We ran HSE06 on zinc-blende CdSe (F-43m) (+2% biaxial strain in the (110) plane) and found that its calculated energy gap is 1.3 eV. In the lab, unstrained CdSe (zincblende, F-43m) shows a band gap of 1.7 eV (300 K).